DFT results

[HSE06+D3(BJ)] an S vacancy with added N near the interface of amorphous SiO2 on monolayer MoS2, 1.5 Å into the monolayer MoS2 from interface 1 (remark: one site in one model; shallow levels aren't counted): stable charge with the Fermi level at the VBM of monolayer MoS2 = 1 e, stable charge with the Fermi level at the CBM of monolayer MoS2 = -1 e
[r²SCAN+rVV10] interstitial H near the interface of amorphous Al2O3 on monolayer MoS2, 0.4 Å into the monolayer MoS2 from interface 2, bonded to 1 O at charge +1, bonded to 1 Al at charge -1 (remark: one site in one model; shallow levels aren't counted; its depth differs with its charge): stable charge with the Fermi level at the VBM of monolayer MoS2 = 1 e, stable charge with the Fermi level at the CBM of monolayer MoS2 = -1 e
[HISS] Hf on Mo's site near the interface of amorphous HfO2 on monolayer MoS2, 3.0 Å into the monolayer MoS2 from interface 2, at a site bonded to 6 S (remark: one site in one model; shallow levels aren't counted; a broken-symmetry spin state): stable charge with the Fermi level at the VBM of monolayer MoS2 = 1 e, stable charge with the Fermi level at the CBM of monolayer MoS2 = -2 e